Computed values

- orthorhombic Sr2PO3N [Pnma]: r2SCAN (remark: has imaginary modes) phonon ω_min (imaginary modes negative) -29 cm⁻¹, high-frequency edge of the phonon DOS 1141 cm⁻¹, highest LO phonon frequency at Γ 1141 cm⁻¹
- monoclinic Ba6Te5Se [C2/m], T = 600 K: r2SCAN+rVV10 phonon frequency below which 50% of the heat is carried 41 cm⁻¹, phonon frequency below which 90% of the heat is carried 77 cm⁻¹
- orthorhombic GeS2 [Fdd2], at 600 K: r2SCAN+rVV10 frequency at which the normalised accumulated lattice thermal conductivity for 100 nm crystallites reaches 50% 36 cm⁻¹, frequency at which the normalised accumulated lattice thermal conductivity for 100 nm crystallites reaches 90% 203 cm⁻¹
- TbSF [P4/nmm], at 300 K: r2SCAN lattice thermal conductivity κ_L of an individual 100 nm crystallite along the a axis 4.1 W/(m K), phonon thermal conductivity in the b direction inside one 100 nm grain 4.1 W/(m K), lattice thermal conductivity along the c axis within a single 100 nm grain 3.1 W/(m K)